At the r2SCAN+rVV10 level, tetragonal Sc2Si2N4Se [P4/n] shows a ρ_calc of 3.45 g/cm3, a formation energy ΔEcp relative to the most competing phases of 189 meV atom⁻¹ and a crystal binding energy relative to isolated atoms of 5.98 eV/atom.
At the DFT (r2SCAN) level, hexagonal SnCsAs [P63mc] shows a ρ_calc of 4.99 g/cm3 and a crystal binding energy relative to isolated atoms of 2.73 eV/atom.
At the r2SCANh level, trigonal Cr3Ni2Te6 [P-31m] shows a ρ_calc of 6.86 g/cm3 and a formation energy ΔEcp relative to the most competing phases of 52 meV atom⁻¹.
At the r2SCAN+U level, orthorhombic Fe2SrO5 [Cmmm] shows a ρ_calc of 5.27 g/cm3, a formation energy ΔEcp relative to the most competing phases of 144 meV atom⁻¹ and a D(EF) of 0.28 per eV per atom.
According to DFT (r2SCAN), tetragonal Mo3ZrN [P4/mmm] has a ρ_calc of 8.91 g/cm3, a formation energy ΔEcp relative to the most competing phases of 185 meV atom⁻¹, a crystal binding energy relative to isolated atoms of 6.07 eV/atom and a D(EF) of 0.65 per eV per atom.
According to r2SCAN+U, orthorhombic FeLiGeO4 [C2221] has a ρ_calc of 3.63 g/cm3 and a formation energy ΔEcp relative to the most competing phases of 64 meV atom⁻¹.
At the r2SCAN+rVV10 level, orthorhombic Fe2Mg2Se5 [Pca21] shows a ρ_calc of 5.34 g/cm3, a formation energy ΔEcp relative to the most competing phases of 99 meV atom⁻¹ and a crystal binding energy relative to isolated atoms of 3.76 eV/atom.
At the DFT (r2SCAN) level, cubic ZnCo8Ti3Si4 [Pm-3m] shows a ρ_calc of 7.19 g/cm3, a formation energy ΔEcp relative to the most competing phases of 14 meV atom⁻¹, a crystal binding energy relative to isolated atoms of 5.07 eV/atom and a D(EF) of 0.22 per eV per atom.
At the DFT (r2SCAN) level, tetragonal CaBa4Ge [P4/nmm] shows a ρ_calc of 3.71 g/cm3 and a crystal binding energy relative to isolated atoms of 2.69 eV/atom.
According to DFT (r2SCAN), Sc2TiMnRh2 [P-3m1] has a ρ_calc of 6.71 g/cm3, a formation energy ΔEcp relative to the most competing phases of 134 meV atom⁻¹, a crystal binding energy relative to isolated atoms of 5.10 eV/atom and a D(EF) of 0.80 per eV per atom.
According to DFT (r2SCAN), monoclinic InZn3N3 [P2] has a ρ_calc of 6.51 g/cm3, a formation energy ΔEcp relative to the most competing phases of 98 meV atom⁻¹, a crystal binding energy relative to isolated atoms of 2.98 eV/atom and a D(EF) of 0.00 per eV per atom.
According to DFT (r2SCAN), tetragonal Ga2ZnSiAs4 [I-4] has a ρ_calc of 5.00 g/cm3, a formation energy ΔEcp relative to the most competing phases of 10 meV atom⁻¹ and a crystal binding energy relative to isolated atoms of 3.27 eV/atom.
According to r2SCAN+U, calcite-type cobaltous carbonate has a ρ_calc of 4.22 g/cm3 and a formation energy ΔEcp relative to the most competing phases of -152 meV atom⁻¹. Experiment gives it a density of 4.13 g/cm³ (288 to 298 K).
At the DFT (PBEsol) level, hexagonal strontium acetylide (SrC2) [P-6m2] shows a ρ_calc of 3.35 g/cm3 and a formation energy ΔEcp relative to the most competing phases of 257 meV atom⁻¹. When SrC2 (I4/mmm) is measured, the density is 3.26 g/cm³ (X-ray density).
At the DFT (r2SCAN) level, cubic distrontium silicide [Fm-3m] shows a ρ_calc of 3.04 g/cm3 and a crystal binding energy relative to isolated atoms of 3.21 eV/atom.
According to DFT (r2SCAN), monoclinic PtSrAs2O5 [C2/c] has a ρ_calc of 6.02 g/cm3, a formation energy ΔEcp relative to the most competing phases of 3 meV atom⁻¹ and a crystal binding energy relative to isolated atoms of 4.80 eV/atom.
At the DFT (r2SCAN) level, hexagonal Nb2MnN3 [P63/mcm] shows a ρ_calc of 7.46 g/cm3, a formation energy ΔEcp relative to the most competing phases of -6 meV atom⁻¹, a crystal binding energy relative to isolated atoms of 6.18 eV/atom and a D(EF) of 0.02 per eV per atom.
At the DFT (r2SCAN) level, V2ZnSi3 [C2] shows a ρ_calc of 5.37 g/cm3, a formation energy ΔEcp relative to the most competing phases of 150 meV atom⁻¹, a crystal binding energy relative to isolated atoms of 4.40 eV/atom and a D(EF) of 0.39 per eV per atom.
According to DFT (r2SCAN), cubic Pd3Mn2S6 [Im-3m] has a ρ_calc of 4.44 g/cm3, a crystal binding energy relative to isolated atoms of 3.93 eV/atom and a D(EF) of 0.185 per eV per atom.
According to DFT (r2SCAN), monoclinic ScMnMg3N4 [Cm] has a ρ_calc of 3.40 g/cm3, a formation energy ΔEcp relative to the most competing phases of 121 meV atom⁻¹ and a crystal binding energy relative to isolated atoms of 4.54 eV/atom.
At the r2SCAN+rVV10 level, BeAl2As2Te [P3m1] shows a ρ_calc of 4.16 g/cm3, a formation energy ΔEcp relative to the most competing phases of 16 meV atom⁻¹ and a crystal binding energy relative to isolated atoms of 3.88 eV/atom.
At the DFT (r2SCAN) level, Th3Ir2Ga2 [Immm] shows a ρ_calc of 12.48 g/cm3, a crystal binding energy relative to isolated atoms of 6.27 eV/atom and a D(EF) of 0.679 per eV per atom.
At the DFT (r2SCAN) level, tetragonal Mg2SrGe [P4/nmm] shows a ρ_calc of 3.02 g/cm3, a formation energy ΔEcp relative to the most competing phases of 203 meV atom⁻¹, a crystal binding energy relative to isolated atoms of 2.55 eV/atom and a D(EF) of 0.30 per eV per atom.
According to r2SCAN+D4, rhombohedral Ge3As2Se6 [R-3m] has a ρ_calc of 5.65 g/cm3 and a formation energy ΔEcp relative to the most competing phases of 125 meV atom⁻¹.
According to DFT (r2SCAN), rock-salt CaSe [Fm-3m] has a ρ_calc of 3.78 g/cm3, a formation energy ΔEcp relative to the most competing phases of -388 meV atom⁻¹ and a crystal binding energy relative to isolated atoms of 4.63 eV/atom. Measurements on CaSe (Fm-3m) find a density of 3.8 g/cm³ (cubic, 298 K) and a cohesive energy of 185 kcal/mol (six-coordinate structure).
According to hybrid DFT (HSE06), orthorhombic Re8Ca4SrBa3O24 [Pmm2] has a ρ_calc of 8.49 g/cm3 and a formation energy ΔEcp relative to the most competing phases of 48 meV atom⁻¹.
At the DFT (r2SCAN) level, NiPd6Hg5 [P4/mmm] shows a ρ_calc of 14.09 g/cm3, a formation energy ΔEcp relative to the most competing phases of 27 meV atom⁻¹, a crystal binding energy relative to isolated atoms of 2.81 eV/atom and a D(EF) of 0.33 per eV per atom.
According to r2SCAN+U, rhombohedral NiCdO2 [R-3m] has a ρ_calc of 7.66 g/cm3.
At the r2SCAN+rVV10 level, orthorhombic Bi2PdMg [Cmcm] shows a ρ_calc of 9.44 g/cm3, a formation energy ΔEcp relative to the most competing phases of 181 meV atom⁻¹, a crystal binding energy relative to isolated atoms of 3.02 eV/atom and a D(EF) of 0.36 per eV per atom.
According to DFT (r2SCAN), CsK6NaGe4Si4 [Pbca] has a ρ_calc of 2.53 g/cm3, a formation energy ΔEcp relative to the most competing phases of 0 meV atom⁻¹ and a crystal binding energy relative to isolated atoms of 2.80 eV/atom.
At the DFT (r2SCAN) level, tetragonal ZnSr2SeO6 [I4/m] shows a ρ_calc of 5.95 g/cm3, a formation energy ΔEcp relative to the most competing phases of 48 meV atom⁻¹ and a crystal binding energy relative to isolated atoms of 4.46 eV/atom.
At the DFT (r2SCAN) level, trigonal Pt18Ta10B9 [P-3m1] (no spin) shows a ρ_calc of 18.17 g/cm3, a crystal binding energy relative to isolated atoms of 7.02 eV/atom and a D(EF) of 0.447 per eV per atom.